When the In-In pair (In_Hf–In_Hf) in monoclinic HfO₂ (P2₁/c, #14) (charge -1, spin 1/2, about C1 symmetry, nucleus: Hf with 7 O at 2.01 to 2.26 Å, 3.65 Å from the atom with the most spin) is calculated with HSE06 (remark: this charge is never the stable one), the net spin on the atom (in its Voronoi cell) is -0.001 electrons and the net d spin on the atom (in its PAW sphere) is -0.001 electrons.